Simulation summary

Formula, Case, Functional, Remark, Result
amorphous InGaZnO4, hydroxyl's H at an O vacancy holding two H (charge +2), HSE06 on r²SCAN geometries, "such values missed their lab check, which had only other elements; a learned potential made the glass; some sites aren't minima in HSE06; some sites include a lasting rearrangement of the glass", "size of the quadrupole coupling C_Q of ²H (mean over 15 sites) 0.220 MHz; size of the quadrupole coupling C_Q of ²H (lowest of 15 sites) 0.101 MHz; size of the quadrupole coupling C_Q of ²H (highest of 15 sites) 0.313 MHz; scatter (1σ) of the size of the quadrupole coupling C_Q of ²H (over 15 sites) 0.067 MHz; size of the quadrupole coupling C_Q of ²H (mean over the 4 sites where its O is bonded to 1 In and 1 Ga) 0.170 MHz; size of the quadrupole coupling C_Q of ²H (mean over the 3 sites where its O is bonded to 1 In, 1 Ga and 1 Zn) 0.248 MHz"
a-InGaZnO (In:Ga:Zn = 1:2:1), H on metal at an O vacancy holding one H (charge -1; with two electrons trapped on metals), LAK on r²SCAN geometries, "such values missed their lab check, which had only other elements; a learned potential made the glass; some sites may ionize in a larger cell; some sites aren't minima in HSE06; some sites include a lasting rearrangement of the glass; most sites are probably less stable than at charge +1", size of the quadrupole coupling C_Q of ²H (mean over 12 sites) 0.073 MHz; size of the quadrupole coupling C_Q of ²H (lowest of 12 sites) 0.030 MHz; size of the quadrupole coupling C_Q of ²H (highest of 12 sites) 0.092 MHz; scatter (1σ) of the size of the quadrupole coupling C_Q of ²H (over 12 sites) 0.018 MHz
a-InGaZnO (In:Ga:Zn = 1:3:2), H on metal at an O vacancy holding two H (charge +2), DFT (r2SCAN), "such values missed their lab check, which had only other elements; a learned potential made the glass; some sites include a lasting rearrangement of the glass", size of the quadrupole coupling C_Q of ²H (mean over 6 sites) 0.068 MHz; size of the quadrupole coupling C_Q of ²H (lowest of 6 sites) 0.031 MHz; size of the quadrupole coupling C_Q of ²H (highest of 6 sites) 0.104 MHz; scatter (1σ) of the size of the quadrupole coupling C_Q of ²H (over 6 sites) 0.025 MHz
amorphous In-Ga-Zn oxide (In:Ga:Zn = 4:1:1), H on metal at an O vacancy holding two H (charge +2), DFT (r2SCAN), "such values missed their lab check, which had only other elements; a learned potential made the glass; some sites include a lasting rearrangement of the glass", size of the quadrupole coupling C_Q of ²H (mean over 4 sites) 0.031 MHz; size of the quadrupole coupling C_Q of ²H (lowest of 4 sites) 0.017 MHz; size of the quadrupole coupling C_Q of ²H (highest of 4 sites) 0.050 MHz; scatter (1σ) of the size of the quadrupole coupling C_Q of ²H (over 4 sites) 0.014 MHz
a-InGaZnO (In:Ga:Zn = 2:3:1), hydroxyl's H at interstitial H (charge +1), LAK on r²SCAN geometries, "such values missed their lab check, which had only other elements; a learned potential made the glass; some sites include a lasting rearrangement of the glass", size of the quadrupole coupling C_Q of ²H (mean over 8 sites) 0.248 MHz; size of the quadrupole coupling C_Q of ²H (lowest of 8 sites) 0.190 MHz; size of the quadrupole coupling C_Q of ²H (highest of 8 sites) 0.279 MHz; scatter (1σ) of the size of the quadrupole coupling C_Q of ²H (over 8 sites) 0.029 MHz
amorphous In-Zn mixed oxide with a molar In-to-Zn ratio of 1:1, H on metal at an O vacancy holding two H (charge +2), LAK on r²SCAN geometries, "such values missed their lab check, which had only other elements; a learned potential made the glass; some sites aren't minima in HSE06", size of the quadrupole coupling C_Q of ²H (mean over 4 sites) 0.044 MHz; size of the quadrupole coupling C_Q of ²H (lowest of 4 sites) 0.038 MHz; size of the quadrupole coupling C_Q of ²H (highest of 4 sites) 0.051 MHz; scatter (1σ) of the size of the quadrupole coupling C_Q of ²H (over 4 sites) 0.006 MHz
a-InGaZnO (In:Ga:Zn = 3:1:2), H on metal at interstitial H (charge -1), LAK on r²SCAN geometries, "such values missed their lab check, which had only other elements; a learned potential made the glass; some sites aren't minima in HSE06; some sites include a lasting rearrangement of the glass; most sites probably have a lower form", size of the quadrupole coupling C_Q of ²H (mean over the 8 sites where it's bonded to 1 In and 1 Zn) 0.052 MHz
amorphous Ga-Zn oxide (Ga:Zn = 1:2), hydroxyl's H at interstitial H (charge +1), LAK on r²SCAN geometries, "such values missed their lab check, which had only other elements; a learned potential made the glass; most sites include a lasting rearrangement of the glass", size of the quadrupole coupling C_Q of ²H (mean over 8 sites) 0.255 MHz; size of the quadrupole coupling C_Q of ²H (lowest of 8 sites) 0.185 MHz; size of the quadrupole coupling C_Q of ²H (highest of 8 sites) 0.289 MHz; scatter (1σ) of the size of the quadrupole coupling C_Q of ²H (over 8 sites) 0.037 MHz
amorphous Ga-Zn mixed oxide with a molar Ga-to-Zn ratio of 1:5, H on metal at an O vacancy holding two H (charge 0), HSE06 on r²SCAN geometries, "such values missed their lab check, which had only other elements; a learned potential made the glass; some sites include a lasting rearrangement of the glass", size of the quadrupole coupling C_Q of ²H (mean over 4 sites) 0.077 MHz; size of the quadrupole coupling C_Q of ²H (lowest of 4 sites) 0.060 MHz; size of the quadrupole coupling C_Q of ²H (highest of 4 sites) 0.093 MHz; scatter (1σ) of the size of the quadrupole coupling C_Q of ²H (over 4 sites) 0.017 MHz
amorphous In-Ga mixed oxide with a molar In-to-Ga ratio of 2:1, H on metal at an O vacancy holding one H (charge +1), DFT (r2SCAN), "such values missed their lab check, which had only other elements; a learned potential made the glass; some sites include a lasting rearrangement of the glass", size of the quadrupole coupling C_Q of ²H (mean over 5 sites) 0.055 MHz; size of the quadrupole coupling C_Q of ²H (lowest of 5 sites) 0.036 MHz; size of the quadrupole coupling C_Q of ²H (highest of 5 sites) 0.072 MHz; scatter (1σ) of the size of the quadrupole coupling C_Q of ²H (over 5 sites) 0.015 MHz
a-InGaZnO (In:Ga:Zn = 4:2:3), H on metal at an O vacancy holding one H (charge +1), DFT (r2SCAN), "such values missed their lab check, which had only other elements; a learned potential made the glass; some sites include a lasting rearrangement of the glass", size of the quadrupole coupling C_Q of ²H (mean over 18 sites) 0.056 MHz; size of the quadrupole coupling C_Q of ²H (lowest of 18 sites) 0.023 MHz; size of the quadrupole coupling C_Q of ²H (highest of 18 sites) 0.079 MHz; scatter (1σ) of the size of the quadrupole coupling C_Q of ²H (over 18 sites) 0.020 MHz; size of the quadrupole coupling C_Q of ²H (mean over the 5 sites where it's bonded to 2 In) 0.046 MHz; size of the quadrupole coupling C_Q of ²H (mean over the 4 sites where it's bonded to 1 In and 1 Ga) 0.070 MHz